compound; theory; Bader charge on the adsorbate (net) [e]; change in work function due to adsorption of one adsorbate per 0.94 nm² [eV]; wavenumber of the stiffest harmonic adsorbate mode [cm^-1]
CH₃CH₂CH₂CH₂/NiAl(110) with mixed Al/Ni termination; rev-vdW-DF2; -0.66; -0.44; 3001